Computed values

Calculations on Hf diffusion by exchange with a vacancy in AlTa2C (P63/mmc) (from substitutional Hf on the Al sublattice plus an Al vacancy, the most stable pair having Hf on an Ta site) with DFT (r2SCAN) yield a Hf magnetic moment in the lowest-energy configuration of 0 μB, a ground-state relaxation volume of 6.2 Å³, a d_min(Hf-C) in the lowest-energy configuration of 2.23 Å and a d_min(Hf-Al) in the lowest-energy configuration of 2.81 Å.